Computed values

r²SCAN+rVV10 predicts that a free-standing Hf0.5Zr0.5O2 slab (parent phase: antipolar orthorhombic Pbca, orientation: (001), cation layers: 5) (Miller indices referred to a 10.0 × 5.2 × 5.1 Å cell, alternating Hf and Zr planes, clean surface) (remark: not checked against measurements) has an effective coordination number in cation layer 1 from the surface, averaged over both faces of 5.0, an effective coordination number in cation layer 2 from the surface, averaged over both faces of 6.7 and an effective coordination number in cation layer 3 from the surface, averaged over both faces of 6.8.
r²SCAN+rVV10 predicts that a polar o-phase (Pca21) ZrO2 (011) film with 8 layers of metal ions and vacuum on both sides (c as the polar axis, H⁺ adsorbed on the negative surface and O exchanged for N on the positive surface, 1 of each per cell of area 38 Å²) (remark: not checked against measurements) has an ECoN in cation layer 1 (numbered from the positive face of the polarization) of 5.2, an ECoN in cation layer 2 (numbered from the positive face of the polarization) of 6.6, an ECoN in cation layer 3 (numbered from the positive face of the polarization) of 6.8, an ECoN in cation layer 4 (numbered from the positive face of the polarization) of 6.7, an ECoN in cation layer 5 (numbered from the positive face of the polarization) of 6.7 and an ECoN in cation layer 6 (numbered from the positive face of the polarization) of 6.7.
r²SCAN+rVV10 gives a polar o-phase (Pca21) HfO2 (110) film with 8 layers of metal ions and vacuum on both sides (polar c axis, coverage of 3 HCl per 36 Å² on each face) (remark: not checked against measurements; some molecules are loosely bound and turn easily; sensitive to the arrangement of H) an effective coordination number in cation layer 1, counted from the surface with the higher vacuum level of 6.6, an effective coordination number in cation layer 2, counted from the surface with the higher vacuum level of 6.4, an effective coordination number in cation layer 3, counted from the surface with the higher vacuum level of 6.7, an effective coordination number in cation layer 4, counted from the surface with the higher vacuum level of 6.7, an effective coordination number in cation layer 5, counted from the surface with the higher vacuum level of 6.7 and an effective coordination number in cation layer 6, counted from the surface with the higher vacuum level of 6.8.